Computed values

| Compound | Symmetry | Case | Functional | Remark | Result |
|---|---|---|---|---|---|
| intermetallic La₃IrPt₂ | C2/m | point defect Ag_Pt (site 2 of 2), sublattice concentration 1/12 | rev-vdW-DF2 | doubtful: it includes the strain energy of another functional's geometry | substitutional energy 1.94 eV |
| In₄Po₃Rb₄Te | Cm | - | PET-MAD-S 1.6 (machine-learned potential) | - | bulk modulus B 19 GPa |
| intermetallic Mg₅La₆Ag | Cmmm | (100) surface, 8.2 Å thick | hybrid DFT (HSE06) | doubtful: it includes the strain energy of another functional's geometry | E_surf 0.80 J/m^2 |
| AlSnS₂ (aluminum tin sulfide) | R3̄m | - | DFT-PBEsol | - | lowest Γ-point phonon frequency excluding acoustic modes (imaginary reported as negative) 14.18 cm-1 |
| Ru2CoAl3 | P4/mmm | (101) surface, 11.1 Å film | DFT-PBEsol | - | average nearest-neighbour interatomic distance 2.477 angstrom; slab thickness between the outermost nuclei 9.899 angstrom; separation of the closest pair of atoms 2.381 angstrom |
| Ta4Nb2TiC7 | Cm | neutral Ta-on-Nb antisite (site 2 of 2), 42-atom cell | DFT (r2SCAN) | doubtful | density of states N(E) averaged over approximately EF ± 0.4 eV 0.326 states/eV per atom |
| TaSnSe2 | P-6m2 | - | r²SCAN+SOC | - | V/N 23.6 Å^3/atom |
| TiVGe | P4/nmm | - | r²SCAN+rVV10 | - | formation energy from the elements -0.66 eV atom⁻¹ |